DFT results

Formula, Space group, System, Theory, Result
Ni₃B (trinickel boride), #63, "(100) facet, 5.4-Å-thick slab", LDA, mean density of states in a window of roughly ±0.2 eV centred on EF 0.950 states/eV per atom
LaYBC₂, #107, -, HSE12, mean density of states in a window of roughly ±0.2 eV centred on EF 0.235 states/eV per atom
FeZn₂(010), #63, 13.9-Å-thick slab, HSE06, mean density of states in a window of roughly ±0.2 eV centred on EF 0.239 states/eV per atom; spin polarization ratio near the Fermi energy 15.09 %; highest spin moment of any atom 2.962 μ_B
ordered Cd₀.₈Hg₀.₂O(100), #12, 9.6-Å-thick slab, r2SCAN, mean density of states in a window of roughly ±0.2 eV centred on EF 0.222 states/eV per atom